Simulation summary

monoclinic Ag2CdSnSe2S2 [C2]
functional: r²SCAN+rVV10
electron mass (along b): 0.092 m_e
electron mass (at 4° from c): 0.096 m_e
electron mass (at 4° from the normal to the bc plane): 0.12 m_e

orthorhombic NiSbAs [Pmn2_1]
functional: r2SCAN meta-GGA
electrons per atom (filled shells, As 4s): 1.8
band centre from the Fermi level (filled shells, As 4s): -11.14 eV
electrons per atom (filled shells, As 4p): 3.5
band centre from the Fermi level (filled shells, As 4p): -3.53 eV